Computed values

r2SCAN-L predicts that BaPdZn2 in Cmcm has a density of states N(E) averaged over approximately E_F ± 0.2 eV of 0.472 states/eV per atom. r2SCAN gives a neutral H vacancy in Ba2NH in R3m (28-atom cell) a cell spin magnetic moment of 1.001 μ_B and a maximum site-projected spin moment of 0.019 μ_B.